Crystal, Space group, Functional, Remark, top zone-centre optical mode [cm^-1]
Ba2Cu2HfS5, C2/m, DFT-r2SCAN, without LO-TO splitting, 334
La2Cu2O5, Pbam, PBEsol+U, without LO-TO splitting, 602